Simulation summary

Task: estimate the SevenNet-0 (machine-learned potential) result for RhCu2Ga [#123] (uniaxially strained by +3% along [110]).
Answer: frequency of the lowest Γ-point optical mode (negative values denote imaginary frequencies) 108.2 cm⁻¹

Q: What does HISS give for Ti2W [#139] (under biaxial strain of -1.5% in the (001) plane)?
A: The D(E) averaged from about 0.2 eV below to about 0.2 eV above E_F is 1.047 states/eV per atom, the average v_F is 3.118 10⁵ m/s, the E_strain is 4.108 meV atom⁻¹ and the average in-plane stress (tensile positive) is -2.182 GPa.

Q: What does r²SCAN give for TiSe [#187]?
A: The a-axis length is 3.421 angstrom, the c is 3.384 angstrom, the theoretical density is 6.141 g/cc and the ⟨d_NN⟩ is 2.601 angstrom.

Task: estimate the r²SCAN result for Sc2Te3 [C2/c] (remark: without LO-TO splitting).
Answer: highest-frequency Γ mode without LO–TO splitting 259 cm⁻¹

Task: estimate the r²SCAN result for Ti6Ge2Si [#189] (remark: doubtful: it includes the strain energy of another functional's geometry).
Answer: E_f -0.71 eV atom⁻¹

Task: estimate the HSE06 result for Hf2ZnN [R-3m] (+2.4% biaxial strain in the (0001) plane).
Answer: volume per atom 16.1 Å^3/atom

Q: What does r2SCAN+rVV10 give for NiInSn [#46]?
A: The volume per atom is 18.1 Å^3/atom.

Q: What does PET-OMat-S (machine-learned potential) give for Fe4Al3Ge [#123]?
A: The bulk elastic modulus is 166 GPa.

Q: What does PBEsol give for SrMgPt2Al [#119]?
A: The calculated VBM–CBM gap is 0.00 eV.

Q: What does PET-OMAD-S (machine-learned potential) give for Pb4MgTeSe4 [#87]?
A: The frequency of the lowest Γ-point optical mode (negative values denote imaginary frequencies) is 32.96 cm⁻¹.

Q: What does r²SCAN give for SrTiPt2Sn [#119]?
A: The volume per atom is 21.6 Å^3/atom.

Task: estimate the r²SCAN result for Sn2Ta2O7 [#12].
Answer: highest phonon frequency at q = 0 for the cell used in the calculation 839.3 cm⁻¹